{"compound": "Pd₅Ni(101̄0) slab", "space_group": "R32", "system": "4.0 Å thick film", "method": "PBEsol", "magnetic moment [μB/atom]": 0.51}
{"compound": "FeBi2SnO6", "space_group": "P21/c", "method": "PBEsol+U", "magnetic moment [μB/atom]": 0.40}
{"compound": "FePt₂Au", "space_group": "R3̄m", "method": "PBEsol", "magnetic moment [μB/atom]": 0.88}
{"compound": "Ag₃MnF₇", "system": "slab model of the (010) surface, thickness ≈ 11 Å, indices referred to the ordered cell, Cu substituted for the outermost Ag", "method": "PBEsol", "magnetic moment [μB/atom]": 0.27}
{"compound": "MoMnFeAl(1 1 0) slab", "space_group": "F4̄3m", "system": "4.1 Å thick film", "method": "rMS-RPBEl", "remark": "doubtful", "magnetic moment [μB/atom]": 0.98}
{"compound": "WIrRh₃Ni₃", "space_group": "P4̄m2", "method": "PBEsol", "magnetic moment [μB/atom]": 0.14}
{"compound": "CoAg₂Cu₃(101̄0) slab", "space_group": "P3̄m1", "system": "9.2 Å thick film", "method": "HSE06", "remark": "doubtful: the cells may be in different spin or electronic states, so their differences needn't come from the stated change", "magnetic moment [μB/atom]": 0.34}
{"compound": "Co₂PtNi₂(0 0 1) slab", "space_group": "C2/m", "system": "4.0 Å thick film", "method": "HSEsol", "remark": "doubtful: the run may have ended in a false, metastable or unconverged electronic or spin state", "magnetic moment [μB/atom]": 1.23}
{"compound": "FePtNi", "system": "slab model of the (100) surface, thickness ≈ 8 Å, indices referred to the ordered cell", "method": "HSE06", "magnetic moment [μB/atom]": 1.53}
{"compound": "Fe₆Co(0001) slab", "space_group": "R3̄m", "system": "5.7 Å thick film", "method": "PBEsol", "magnetic moment [μB/atom]": 2.49}
{"compound": "BaCoS₂O₈", "space_group": "C2/m", "method": "r²SCAN", "magnetic moment [μB/atom]": 0.25}
{"compound": "Ti3PdAl2", "system": "(100) film, about 10 Å thick ({110} on the underlying tetragonal axes), with In for the outermost Al", "method": "r²SCAN", "remark": "doubtful", "magnetic moment [μB/atom]": 0.29}
{"compound": "MnS₂O₆F₂", "space_group": "P3̄", "system": "freestanding sheet, number of layers: 1", "method": "r²SCAN+rVV10", "magnetic moment [μB/atom]": 0.45}
{"compound": "Co₂Cu₅(1 0 0) slab", "space_group": "C2/m", "system": "8.2 Å thick film", "method": "vdW-DF-cx", "magnetic moment [μB/atom]": 0.45}
{"compound": "K₂VBr₆", "space_group": "Fm3̄m", "method": "LDA", "magnetic moment [μB/atom]": 0.11}
{"compound": "Fe2Pt3Al", "space_group": "Cmmm", "system": "(010) surface, 11.7 Å film", "method": "HISS", "magnetic moment [μB/atom]": 1.21}
{"compound": "VAlO3", "space_group": "P21/m", "system": "(001) surface, 14.0 Å film", "method": "r²SCAN+D3(BJ)-ATM", "remark": "not the ground state", "magnetic moment [μB/atom]": 0.40}
{"compound": "RuNi₂Pt₃", "space_group": "Amm2", "method": "PBEsol", "magnetic moment [μB/atom]": 0.23}
{"compound": "CoNi₅", "space_group": "P6̄m2", "method": "r²SCAN", "magnetic moment [μB/atom]": 0.93}
{"compound": "WTi₂O₆(101̄0) slab", "space_group": "P3̄1m", "system": "4.3 Å thick film", "method": "HSE06", "magnetic moment [μB/atom]": 0.22}
{"compound": "TaMnGe(101̄0) slab", "space_group": "P6̄2m", "system": "22.2 Å thick film", "method": "PBEsol", "magnetic moment [μB/atom]": 0.33}
{"compound": "EuI₂(0 1 0) slab", "space_group": "P2₁/c", "system": "8.1 Å thick film", "method": "PBEsol", "magnetic moment [μB/atom]": 2.33}
{"compound": "BaFe₂H₆", "system": "slab model of the (101̄1) surface, thickness ≈ 9 Å, indices referred to the ordered cell", "method": "r²SCAN", "magnetic moment [μB/atom]": 0.59}
{"compound": "Fe₄Ni(101̄1) slab", "space_group": "R3̄m", "system": "4.2 Å thick film", "method": "BEEF-vdW", "magnetic moment [μB/atom]": 2.39}
{"compound": "RhCo₃Pt₂(101̄0) slab", "space_group": "P3̄m1", "system": "4.6 Å thick film", "method": "r²SCAN", "magnetic moment [μB/atom]": 1.36}
{"compound": "Co₄Pd₃(1 0 0) slab", "space_group": "Immm", "system": "6.5 Å thick film", "method": "r²SCAN", "magnetic moment [μB/atom]": 1.23}
{"compound": "MnCoSe2", "space_group": "P-4m2", "method": "MVS", "magnetic moment [μB/atom]": 1.59}
{"compound": "Fe4Zn3", "system": "(001) film, about 10 Å thick ({100} on the underlying cubic axes), with Hg for the outermost Zn", "method": "WC", "magnetic moment [μB/atom]": 1.26}
{"compound": "Fe₅CoPtNi₅", "space_group": "Cm", "method": "BEEF-vdW", "magnetic moment [μB/atom]": 1.53}
{"compound": "Co₂Pd₂Ni₅", "space_group": "C2/m", "method": "PBEsol+SOC", "magnetic moment [μB/atom]": 0.83}
{"compound": "HfFeIrGa(1 1 0) slab", "space_group": "F4̄3m", "system": "6.5 Å thick film", "method": "PBEsol", "magnetic moment [μB/atom]": 0.35}
{"compound": "U₂Co₂Al(1 0 0) slab", "space_group": "P4/mbm", "system": "7.0 Å thick film", "method": "GAM", "remark": "doubtful", "magnetic moment [μB/atom]": 0.77}